With r²SCAN+rVV10, we obtain for SrCsAs (space group No. 62) a cell volume per atom of 36.8 Å^3/atom.
With r²SCAN+rVV10, we obtain for CeAgNaCl6 (space group No. 163) a cell volume per atom of 26.5 Å^3/atom.